First-principles data

When the recoil ejection of Br from the surface of amorphous HfO2 with 6.7 OH per nm², then with OH replaced by Br at 0.8 per nm² (PKA: outermost Br with 1 Br–Hf bond to the surface, E_PKA = 5.808 eV, direction: outward normal, cell: 1.19 nm², temperature: 0 K, one trajectory) is calculated with r2SCAN molecular dynamics (remark: a learned potential made the glass), the atomic-sphere magnetic moment of the Br at t = 14.8 fs is 0.00 μB, the atomic-sphere magnetic moment of the Br at t = 28.3 fs is 0.00 μB, the atomic-sphere magnetic moment of the Br at t = 44.8 fs is 0.00 μB, the atomic-sphere magnetic moment of the Br at t = 61.3 fs is 0.00 μB and the atomic-sphere magnetic moment of the Br at t = 79.3 fs is 0.00 μB.